Calculated properties

Calculations on monoclinic V₃FeO₈ (Cm) with r2SCAN+U yield a volume per atom of 11.5 Å^3/atom.

With r2SCAN+U, we obtain for KUGeO5 (C2/c) a volume per atom of 15.9 Å^3/atom.

Calculations on monoclinic SnAu₅Ag (C2/c) with r2SCAN meta-GGA yield a volume per atom of 18.9 Å^3/atom.

Calculations on orthorhombic GaRh₃Mn₂ (Cmmm) with r2SCAN meta-GGA yield a volume per atom of 13.8 Å^3/atom.

Calculations on Tl4Ce3InSe8 (R-3m) with r2SCAN+rVV10 yield a volume per atom of 30.0 Å^3/atom.

Calculations on tetragonal Fe₅Cr₂ (I4/mmm) with r2SCAN meta-GGA yield a volume per atom of 12.1 Å^3/atom.

With r2SCAN+rVV10, we obtain for monoclinic NpPb₂Cs₂S₆ (C2/m) a volume per atom of 32.4 Å^3/atom.

With r2SCAN meta-GGA, we obtain for NbWMo6 (P4/mmm) a volume per atom of 15.9 Å^3/atom.